According to ωB97M-V/SMD//B3LYP-D4, the solution-phase oxidation by ClO⁻ of the Ge–Si linkage in Ge(SiH3)2(OH)–SiH3 (a cluster mimicking SiGe, with water as solvent) (3 additional explicit water molecules, 1 M etchant, stepwise oxidation) (remark: this method missed its lab check) has an electronic energy of the reactant complex relative to the separated reactants of -44.2 kJ/mol, an electronic energy of the first transition state relative to the separated reactants (Si-O forms) of -41.0 kJ/mol, an electronic energy of the intermediate relative to the separated reactants (with the bond whole) of -46.4 kJ/mol, an electronic energy of the second transition state relative to the separated reactants (Ge-O forms, Ge-Si breaks and O-Cl breaks) of -36.0 kJ/mol and an electronic energy of the product complex relative to the separated reactants of -484.4 kJ/mol. At the ωB97M-V/SMD//B3LYP-D4 level, Ge–O bond rupture in Ge(OH)3-OH on reaction with HF in aqueous medium (3 added explicit waters, c(etchant) = 1 mol/L, along the associative path) (remark: this method missed its lab check) shows an electronic energy of the reactant complex relative to the separated reactants of -33.6 kJ/mol. According to ωB97M-V/SMD//B3LYP-D4, the Si(OH)3-OSi(CH3)3 cluster (model of a silylated oxide or low-k film) undergoing Si-O bond scission by water with H3PO4 assistance in aqueous solution (3 added explicit waters, c(etchant) = 1 mol/L, along the associative path) (remark: this method missed its lab check) has an electronic energy of the reactant complex relative to the separated reactants of -52.7 kJ/mol, an electronic energy of the first transition state relative to the separated reactants (Si-O forms and H transfer) of 0.8 kJ/mol, an electronic energy of the first intermediate relative to the separated reactants (adduct) of -11.7 kJ/mol, an electronic energy of the second transition state relative to the separated reactants (2 H transfers) of 28.1 kJ/mol, an electronic energy of the second intermediate relative to the separated reactants (adduct) of -1.3 kJ/mol and an electronic energy of the third transition state relative to the separated reactants (Si-O breaks) of 5.2 kJ/mol. At the ωB97M-V/SMD//B3LYP-D4 level, the F⁻-mediated scission of Si-N in SiF2-NH of ring SiF2NH(SiH2NH) (cluster model for silicon nitride) in water (3 added explicit waters, c(etchant) = 1 mol/L, along the associative path) (remark: this method missed its lab check) shows an electronic energy of the reactant complex relative to the separated reactants of -32.1 kJ/mol, an electronic energy of the first transition state relative to the separated reactants (Si-F forms) of -25.7 kJ/mol, an electronic energy of the first intermediate relative to the separated reactants (adduct) of -87.2 kJ/mol, an electronic energy of the second transition state relative to the separated reactants (H transfer) of -46.5 kJ/mol, an electronic energy of the second intermediate relative to the separated reactants (adduct) of -71.3 kJ/mol and an electronic energy of the third intermediate relative to the separated reactants (adduct) of -71.3 kJ/mol. According to ωB97M-V/SMD//B3LYP-D4, the aqueous cleavage of the Si-O bond of Si(OSiH3)(CH3)2-OSiH3 (a cluster model of a low-k organosilicate) by HF with HCl (3 further explicit waters, etchant at 1 mol/L, its parts already together, associative path) (remark: this method missed its lab check) has an electronic energy of the reactant complex relative to the separated reactants of -40.6 kJ/mol, an electronic energy of the first transition state relative to the separated reactants (Si-F forms and 3 H transfers) of 14.5 kJ/mol, an electronic energy of the intermediate relative to the separated reactants (adduct) of -1.2 kJ/mol, an electronic energy of the second transition state relative to the separated reactants (Si-O breaks) of -0.4 kJ/mol and an electronic energy of the product complex relative to the separated reactants of -51.9 kJ/mol. According to ωB97M-V/SMD//B3LYP-D4, aqueous-phase scission of the aluminum–oxygen bond in AlF2(H2O)-OAl(OH)2(H2O) (a molecular model for Al2O3) by the F⁻ ion (1 M etchant, 3 more waters treated explicitly, bond from the metal to the incoming group forms first) (remark: this method missed its lab check; includes the metal's uptake of water; the metal may hold too few waters; forms with a further bridge, which can be much lower, were left out) has an electronic energy of the reactant complex relative to the separated reactants of -119.2 kJ/mol and an electronic energy of the product complex relative to the separated reactants of -133.0 kJ/mol. At the ωB97M-V/SMD//B3LYP-D4 level, the aqueous cleavage of the Zn-O bond of Zn(OH)(H2O)2-OZn(OH)(H2O)2 (a cluster model of an oxide of In, Ga, Zn or Sn, such as IGZO or ITO) by two HF (3 extra explicit H2O, [preassociated etchant] = 1 M, via initial coordination of the entering group to the metal) (remark: this method missed its lab check; includes the metal's uptake of water; the metal may hold too few waters; forms with a further bridge, which can be much lower, were left out) shows an electronic energy of the reactant complex relative to the separated reactants of -155.7 kJ/mol, an electronic energy of the second transition state relative to the separated reactants (Zn-F forms) of -143.7 kJ/mol, an electronic energy of the second intermediate relative to the separated reactants (with the bond whole and a new group other than water on the metal) of -165.0 kJ/mol and an electronic energy of the third transition state relative to the separated reactants (H transfer) of -118.9 kJ/mol. At the ωB97M-V/SMD//B3LYP-D4 level, the aqueous cleavage of the Si-O bond of SiH(SiH3)2-OH (a cluster model of silicon) by OH⁻ (3 further explicit waters, etchant at 1 mol/L, associative path) (remark: this method missed its lab check) shows an electronic energy of the reactant complex relative to the separated reactants of -75.9 kJ/mol, an electronic energy of the first transition state relative to the separated reactants (Si-O forms) of -34.0 kJ/mol, an electronic energy of the intermediate relative to the separated reactants (adduct) of -62.5 kJ/mol, an electronic energy of the second transition state relative to the separated reactants (Si-O breaks and H transfer) of -37.3 kJ/mol and an electronic energy of the product complex relative to the separated reactants of -76.0 kJ/mol. At the ωB97M-V/SMD//B3LYP-D4 level, the wet-etch step in which aqueous HF2⁻ breaks the Mo-O bond of the MoO3 cluster model MoO2(OH)-OMoO2OH (1 extra explicit water, etchant concentration 1 mol dm⁻³, route on which the metal binds the new group first) (remark: this method missed its lab check; includes the metal's uptake of water; the metal may hold too few waters; with so few waters the separated reactants lie too high, so the etchant seems too reactive; forms with a further bridge, which can be much lower, were left out) shows an electronic energy of the reactant complex relative to the separated reactants of -73.6 kJ/mol, an electronic energy of the first transition state relative to the separated reactants (Mo-F forms and H transfer) of -63.8 kJ/mol, an electronic energy of the first intermediate relative to the separated reactants (with the bond whole and a new group other than water on the metal) of -112.0 kJ/mol, an electronic energy of the second transition state relative to the separated reactants (Mo-F forms and H transfer) of -91.1 kJ/mol, an electronic energy of the second intermediate relative to the separated reactants (with the bond whole and a new group other than water on the metal) of -125.2 kJ/mol and an electronic energy of the third transition state relative to the separated reactants (Mo-O breaks and H transfer) of -82.8 kJ/mol. According to ωB97M-V/SMD//B3LYP-D4, the aqueous cleavage of the Si-Si bond of SiF-Si across the dimer of a nine-atom cage cut from Si(100) and capped with H (a cluster model of silicon) by water (3 further explicit waters, in pure water, associative path) (remark: this method missed its lab check) has an electronic energy of the reactant complex relative to the separated reactants of -24.0 kJ/mol, an electronic energy of the first transition state relative to the separated reactants (Si-O forms and H transfer) of 25.7 kJ/mol, an electronic energy of the first intermediate relative to the separated reactants (adduct) of 9.6 kJ/mol, an electronic energy of the second transition state relative to the separated reactants (Si-Si breaks) of 17.6 kJ/mol, an electronic energy of the second intermediate relative to the separated reactants (with the bond broken and a new group on the center) of 13.6 kJ/mol and an electronic energy of the third transition state relative to the separated reactants (2 H transfers) of 30.7 kJ/mol. At the ωB97M-V/SMD//B3LYP-D4 level, the rupture of the Si–Si bond in SiHF2-SiH3 (a cluster representing silicon) on acid hydrolysis with H3O⁺ in aqueous medium (3 added explicit waters, c(etchant) = 1 mol/L, along the associative path) (remark: this method missed its lab check; probably too high, as the hydronium must stay beside the bond) shows an electronic energy of the reactant complex relative to the separated reactants of -23.9 kJ/mol, an electronic energy of the first transition state relative to the separated reactants (Si-O forms and H transfer) of 38.7 kJ/mol, an electronic energy of the intermediate relative to the separated reactants (adduct) of 2.6 kJ/mol, an electronic energy of the second transition state relative to the separated reactants (Si-Si breaks and H transfer) of 81.4 kJ/mol and an electronic energy of the product complex relative to the separated reactants of -128.4 kJ/mol. At the ωB97M-V/SMD//B3LYP-D4 level, aqueous-phase rupture of the Si-H bond of Si(OSiH3)2(SiH3)-H (Si native oxide cluster) by HF2⁻ accompanied by NH4⁺ (associative route in 1 M pre-associated etchant with 3 extra explicit solvent waters) (remark: this method missed its lab check) shows an electronic energy of the reactant complex relative to the separated reactants of -27.1 kJ/mol, an electronic energy of the first transition state relative to the separated reactants (Si-F forms) of -26.4 kJ/mol, an electronic energy of the intermediate relative to the separated reactants (adduct) of -34.3 kJ/mol, an electronic energy of the second transition state relative to the separated reactants (Si-H breaks and H transfer) of 3.6 kJ/mol and an electronic energy of the product complex relative to the separated reactants of -143.0 kJ/mol. According to ωB97M-V/SMD//B3LYP-D4, the aqueous cleavage of the Si-O bond of Si(C(CH3)3)(CH3)2-OSiH3 (a cluster model of a silylated oxide or low-k film) by HF with H3O⁺ (with 3 extra waters treated explicitly, 1 mol L⁻¹ preassembled etchant, direct pathway involving no adduct) (remark: this method missed its lab check) has an electronic energy of the reactant complex relative to the separated reactants of -36.9 kJ/mol, an electronic energy of the transition state relative to the separated reactants (Si-F forms, Si-O breaks and 3 H transfers) of 32.7 kJ/mol and an electronic energy of the product complex relative to the separated reactants of -51.0 kJ/mol. At the ωB97M-V/SMD//B3LYP-D4 level, Si–O bond hydrolysis of Si(OH)3-OH in water (associative route in pure H₂O, 2 explicit waters in addition to the reactants) (remark: this method missed its lab check) shows an electronic energy of the reactant complex relative to the separated reactants of -44.0 kJ/mol, an electronic energy of the first transition state relative to the separated reactants (Si-O forms and 2 H transfers) of 34.7 kJ/mol, an electronic energy of the intermediate relative to the separated reactants (adduct) of 33.0 kJ/mol, an electronic energy of the second transition state relative to the separated reactants (Si-O breaks and 2 H transfers) of 35.3 kJ/mol and an electronic energy of the product complex relative to the separated reactants of -44.2 kJ/mol. At the ωB97M-V/SMD//B3LYP-D4 level, H3O⁺-mediated In–As bond hydrolysis in In(OH)2(H2O)–AsH2 (InAs cluster model) in aqueous solution (no additional explicit waters, 1 M etchant, hydrolysis path) (remark: this method missed its lab check; includes the metal's uptake of water; the metal may hold too few waters; with so few waters the separated reactants lie too high, so the etchant seems too reactive) shows an electronic energy of the reactant complex relative to the separated reactants of -133.3 kJ/mol, an electronic energy of the first transition state relative to the separated reactants (2 H transfers) of -6.3 kJ/mol, an electronic energy of the intermediate relative to the separated reactants (with the bond whole and no new group other than water on the metal) of -78.5 kJ/mol, an electronic energy of the second transition state relative to the separated reactants (In-As breaks) of -38.7 kJ/mol and an electronic energy of the product complex relative to the separated reactants of -40.5 kJ/mol. At the ωB97M-V/SMD//B3LYP-D4 level, the aqueous oxidation of the Si-As bond of SiH2(OH)-AsH2 (a cluster model of arsenic-doped silicon) by H2O2 with NH3 (stepwise oxidation by 1 molar preassociated etchant with 3 added explicit waters) (remark: this method missed its lab check) shows an electronic energy of the reactant complex relative to the separated reactants of -45.0 kJ/mol, an electronic energy of the first transition state relative to the separated reactants (Si-O forms and H transfer) of -10.1 kJ/mol, an electronic energy of the intermediate relative to the separated reactants (adduct) of -37.4 kJ/mol, an electronic energy of the second transition state relative to the separated reactants (As-O forms, Si-As breaks, O-O breaks and H transfer) of -8.3 kJ/mol and an electronic energy of the product complex relative to the separated reactants of -430.0 kJ/mol.